Simulation summary

Compound & System & Method & Remark & Result \\
\hline
clean NiAl(110) & Si atom (bonded to 3 H, and to 2 Ni of the surface; one of 2 alike) of intact adsorbed Si2H6, coverage 1.08 per nm² & RPBE ΔSCF on r²SCAN+rVV10 geometries & not checked against measurements; partly dissociated, with a bond stretched by over 18% & core-level Si 2p3/2 binding-energy shift (relative to Si bonded to 3 H and Si in gaseous Si2H6, after adding the adsorbate-free surface's work function) -2.06 eV \\
gas-phase oxidative-addition pathway from Ru(CH2CHCHCH2)(CO)2 + SiH4 to RuH(CH2CHCHCH2)(SiH3)(CO)2 & - & r²SCAN-D4//ωB97X-D3(BJ) & the same calculation in ωB97M-V missed its lab check on activation energies; a far lower saddle may exist & transition-state enthalpy at 298 K (relative to the separated reactants, singlet path, step 2 of 2) -79.5 kJ/mol \\
the gas-phase ligand exchange Rh(CH2CHCH2)3 + Al(C2H5)3 → Rh(CH2CHCH2)2(C2H5) + Al(CH2CHCH2)(C2H5)2 & - & PW6B95-D3(BJ)//ωB97X-D3(BJ) & not checked against measurements; DFT didn't confirm the whole path; part of the path wasn't followed, so the barrier may be higher & transition-state enthalpy at 298 K (relative to the separated reactants, singlet path, step 1 of 2) 10.8 kJ/mol \\
clean MgO(100) & N atom (bonded to 2 C and Ti) of intact adsorbed Ti(NMe2)4, coverage 0.71 per nm² & PBEsol ΔSCF on r²SCAN+rVV10 geometries & not checked against measurements & core-level N 1s binding-energy shift (relative to N bonded to 2 C and Ti in gaseous Ti(NMe2)4) -0.73 eV \\
CH3N* -> CH2N* + H* on PtSi(011) with Si termination, in the b < a < c setting & - & RPBE//rev-vdW-DF2 & not checked against measurements; the surface itself rearranges & reaction energy (each species adsorbed separately) -0.43 eV \\
the reaction CH2C(CH)CH2* → CH2C(C)CH2* + H* on Al-terminated θ-CuAl2(001) & - & rev-vdW-DF2 & not checked against measurements; the surface itself rearranges & reaction energy (each species adsorbed separately) 0.48 eV \\
amorphous SiO2 with 4.1 OH per nm² & etch step (*O)2SiCl2 + HF(g) → (*O)SiCl2F + *OH (HF breaking the Si-O back bond; once the site has reacted with 1 HCl), at the Si that starts bonded to O at 1.60, O at 1.61, Cl at 2.02 and Cl at 2.04 Å, whose 1.61 Å bond breaks, 1.45 nm² cell & RPBE//r²SCAN+rVV10 & r2SCAN+rVV10 missed its lab check on barriers; one patch of a glass that a learned potential made; one site of one small amorphous model; the surface is metastable, as it has a lower form & activation barrier (from the adsorbed state) 1.52 eV; transition-state energy (relative to the separated reactants) 1.23 eV; reverse barrier 1.81 eV \\
a-Ga2O3 & O atom (of a hydroxyl; neighbours Ga at 1.86 Å (which has 4 O), Ga at 1.96 Å (5 O); H at 0.994 Å; 0.99 Å from the defect) at interstitial H (charge +1; as a hydroxyl; nearest metals Ga at 2.4 Å, Ga at 2.5 Å, Ga at 2.6 Å, Ga at 2.7 Å and Ga at 3.2 Å) & r²SCAN ΔSCF & a learned potential made the glass; without the cell's charged background, about 0.2 eV higher per unit of positive charge & core-level O 1s binding-energy shift (relative to its element's mean in the defect-free film) 1.42 eV \\
CH2CHCH2 adsorbed on Co/Si-terminated CoSi2(110) & 1.21 nm² cell & rev-vdW-DF2 & - & work function (0.8 per nm²) 4.57 eV; mean Bader charge per adsorbate (0.8 per nm²) -0.85 e; work function (1.6 per nm²) 4.35 eV; mean Bader charge per adsorbate (1.6 per nm²) -0.70 e; work function (2.5 per nm²) 4.09 eV; mean Bader charge per adsorbate (2.5 per nm²) -0.71 e \\
corundum (aluminum(III) oxide) & carbon in an interstitial position, charge +3, spin 1/2, about C1 symmetry, nucleus: Al with 6 O at 1.75 to 2.17 Å, 2.43 Å from the atom with the most spin & r²SCAN on HSE06 geometries & a lower, rearranged state exists & quadrupole coupling eQVzz/h of ²⁷Al 4.08 MHz; net spin on the atom (in its Voronoi cell) 0.006 electrons \\
surface reaction CH2CH2OH(ads) + O(ads) → CHCH2OH(ads) + OH(ads) on Ru(0001) & - & rev-vdW-DF2 & not checked against measurements & reaction energy (each species adsorbed separately) 0.46 eV \\
HfSiO4 (amorphous) & one He atom, at one cell's bottleneck, in a ring of 2 Hf, 3 Si and 5 O atoms, centred 2.28 Å from the nearest atom of the undisturbed glass, closest contact He to O 2.39 Å & transition-state theory on r²SCAN+rVV10 & not checked against measurements; a learned potential made the glass; uncertain by an order of magnitude or more; a real film may be far more permeable & log10 of the permeability in mol/(m s Pa) (that cell's, dilute gas, 25 °C) -17.5; log10 of the permeability in mol/(m s Pa) (that cell's, dilute gas, 200 °C) -15.9; log10 of the permeability in mol/(m s Pa) (that cell's, dilute gas, 400 °C) -15.1; log10 of the permeability in mol/(m s Pa) (that cell's, dilute gas, 900 °C) -14.2 \\
polar orthorhombic Hf0.75Zr0.25O2 (space group 29) with cation-site Al at 12.5% and compensating O vacancies on 3.12% of the O sublattice & stress-free, one quasi-random Hf21Zr7Al4O62 cell & HSE06 & not checked against measurements & lattice constant a 5.289 Å; lattice constant b 4.987 Å; lattice constant c 5.058 Å \\
reaction SiN(C(CH3)(NCH(CH3)2))(CH(CH3)2)* → iPr-amd* + Si* on Si-terminated NiSi2(111) & iPr-amd: N,N'-diisopropylacetamidinate & rev-vdW-DF2 & this method missed its lab check & activation barrier from the adsorbed reactant 0.89 eV \\
gaseous dichlorosilane (SiH2Cl2) & Cl atom (bonded to Si; one of 2 alike), isolated molecule & RPBE ΔSCF on r²SCAN+rVV10 geometries & - & core-level Cl 2p3/2 binding energy (from the vacuum level, calibrated to one measured line) 206.38 eV; core-level Cl 2p3/2 binding-energy shift (relative to Cl bonded to H in gaseous HCl) -1.01 eV \\
H-terminated fcc Cu(111) (ordered 1×1 adlayer, θ = 1 ML) & primitive surface cell & r²SCAN + Boltzmann transport & this method missed its lab check; the layer's order was imposed; the layer has no moiré or disorder to scatter from & diffuseness 1 - p of electron scattering (share of drift momentum lost, 0 if specular) 0.198; added resistivity times thickness per surface of a thick film 2.31 μΩ cm nm \\